Simulation summary

BiNaO6Sc2 in R3, No. 146, neutral Bi vacancy (V(Bi)), 40-atom cell by r2SCAN meta-GGA => net spin moment of the cell 5 μB, largest spin moment on one atom 0.774 μB
Ga2Te5 in I4/m, W substituting for Te (4-fold site), 1 in 20 by DFT (PBEsol) => net spin moment of the cell 4 μB, largest spin moment on one atom 2.634 μB
Sr2RuRhO6 in R-3, neutral H interstitial, 30-atom cell by r2SCAN+D3(BJ)-ATM => net spin moment of the cell 8 μB, largest spin moment on one atom 1.565 μB
GeSi2 in P2/m, No. 10, neutral Si vacancy (V(Si)) (next to 2 Ge and 2 Si), 48-atom cell by DFT (PBEsol) (remark: doubtful) => net spin moment of the cell 0.372 μB, largest spin moment on one atom 0.069 μB
Ba2Cl2NiO10Te4 in P-1, No. 2, N dopant on an O site (N(O)) (site 5 of 5), 1 in 20 by BEEF-vdW (remark: doubtful: the moment doesn't fit the electron count, so bands are partly filled on this k-mesh) => net spin moment of the cell 1.994 μB, largest spin moment on one atom 1.506 μB
ceria (CeO2) in Fm-3m, No. 225, Re dopant on a Ce site (Re(Ce)), 1 in 16 by DFT (PBEsol) => net spin moment of the cell 3 μB, largest spin moment on one atom 0.379 μB
ClKMoO5P in P4/nmm, No. 129, Se dopant on a P site (Se(P)), 1 in 4 by DFT (PBEsol) => net spin moment of the cell 3 μB
Ga4Al4Se7S in P3m1, neutral Ga vacancy (site 1 of 4), 48-atom cell by r2SCAN+D3(BJ) (remark: doubtful: the moment doesn't fit the electron count, so bands are partly filled on this k-mesh) => net spin moment of the cell 0.625 μB, largest spin moment on one atom 0.043 μB